First-principles data

Compound	Symmetry	Case	experiment	Functional	Energy of formation [eV/atom]
rhombohedral thorium cadmium arsenide Th5CdAs4	R3m, rhombohedral	-	-	r2SCAN+rVV10	-1.20
Ba3Cu2Ga	Cmcm	-	-	DFT-r2SCAN	-0.17
triclinic magnesium tungsten phosphide Mg3WP4	P-1, triclinic	-	-	r2SCAN+rVV10	-0.50
Hg5GaP2O	P21/c	-	-	r2SCAN+rVV10	-0.37
trigonal iridium vanadium oxide IrV2O6	P-31m, trigonal	-	-	r2SCAN+U	-1.93
monoclinic zinc niobium fluoride ZnNbF6	P2_1/c, monoclinic	-	-	r2SCAN+rVV10	-3.03
Fe2IrBe	Imma	-	-	revTPSS	-0.12
Sc6Si	R-3	-	-	DFT-r2SCAN	-0.05
trigonal indium chromium telluride In2CrTe6	P-3m1, trigonal	-	-	r2SCAN+rVV10	-0.20
monoclinic chromium molybdenum fluoride CrMoF7	C2, monoclinic	-	-	r2SCAN+U+rVV10	-2.84
orthorhombic magnesium boride MgB7	Imma, orthorhombic	-	-	DFT-r2SCAN	-0.16
triclinic Zr2Te3F2	P-1, triclinic	-	-	r2SCAN+rVV10	-2.08
orthorhombic Sc-Mn-Ni compound Sc6MnNi	Aea2, orthorhombic	-	-	DFT-r2SCAN	-0.01
trigonal TlBa2IrTa2O9	P-3m1, trigonal	-	-	DFT-r2SCAN	-2.59
monoclinic zirconium tantalum boride Zr4TaB2	C2/m, monoclinic	-	-	DFT-r2SCAN	-0.43
BiV3O6	Cc	-	-	r2SCAN+U+rVV10	-2.19
orthorhombic FeOCl	Pca2_1, orthorhombic	-	FeOCl (Pmmn): formation enthalpy = -1.412 eV/atom (298 K)	r2SCAN+U	-1.33
Ba2MoN2	Ibam	-	-	DFT-r2SCAN	-0.54
orthorhombic Sc-Ti-Fe compound ScTiFe2	Cmcm, orthorhombic	-	-	DFT-PBEsol	-0.23
monoclinic barium palladium sulfide BaPd2S4	P2_1/m, monoclinic	-	-	DFT-r2SCAN	-1.01
rhombohedral Ni3Se2	R32	-	formation enthalpy = -179.5 kJ/mol (298.15 K, direct reaction calorimetry)	DFT-r2SCAN	-0.29
LuFe4Si2	Cmmm	-	-	DFT-r2SCAN	-0.29
monoclinic barium nickel selenide BaNi3Se4	P2_1/c, monoclinic	-	-	DFT-r2SCAN	-0.82
KU2O6	P4mm	-	-	r2SCAN+U	-3.17
orthorhombic yttrium titanium nitride Y2TiN2	Pbcm, orthorhombic	-	-	DFT-r2SCAN	-1.56
monoclinic PbBiIrSe4Br	C2/m, monoclinic	without spin polarization	-	r2SCAN+rVV10	-0.29
AlPO4	P42/m	-	AlPO4 (phase not stated): formation enthalpy = -1733.8 kJ/mol (single crystal, 298 K)	DFT-r2SCAN	-2.55
orthorhombic titanium manganese silicide TiMnSi	Pnma, orthorhombic	without spin polarization	-	DFT-r2SCAN	-0.46
cubic iron molybdenum oxide Fe3MoO6	Ia-3, cubic	-	-	r2SCAN+U	-1.64
Mn2Si	F-43m	-	-	DFT-r2SCAN	-0.04
RuWO6	P4/m	-	-	r2SCAN+rVV10	-1.51
hexagonal strontium yttrium tin nitride Sr2YSnN3	P6_3mc, hexagonal	-	-	DFT-r2SCAN	-0.93